First-principles data

monoclinic CaGeRh (space group P2_1/c, no. 14)
functional: r²SCAN
zz component of the Ca electric-field-gradient tensor in its principal axis system: -1.16 ×10²¹ V/m²
η of the EFG at Ca: 0.63
Ca NQCC (absolute value): 1.14 MHz
highest-frequency Ca NQR line: 0.234 MHz
zz component of the Rh electric-field-gradient tensor in its principal axis system: -4.69 ×10²¹ V/m²
η of the EFG at Rh: 0.67